Computed values

Calculations on AlGa3O6 in Cm with PBE yield an energy relative to the composition-weighted average of Al2O3 and Ga2O3 in their C2/m forms of 1.250 meV atom⁻¹.